When Ca2ScRuO6 (P21/c) is calculated with HSE, the theoretical E_g is 2.25 eV.
When La6UO12 (lanthanum uranium oxide) (R-3) is calculated with r²SCAN, the lattice thermal conductivity along the a axis at room temperature from the Boltzmann transport equation with r2SCAN is 4.14 W m-1 K-1, the κ_L along b at room temperature (r2SCAN, phonon BTE) is 4.14 W m-1 K-1, the c-axis lattice thermal conductivity at room temperature from the Boltzmann transport equation with r2SCAN is 5.01 W m-1 K-1, the mean free path above which phonons carry half of the heat at room temperature (Boltzmann transport, r²SCAN) is 44.7 nm, the isotopically pure average lattice thermal conductivity at room temperature (r2SCAN, BTE) is 4.43 W m-1 K-1 and the Γ_4ph/Γ_total of heat-carrying phonons at room temperature (r2SCAN, BTE) is 5.2 %.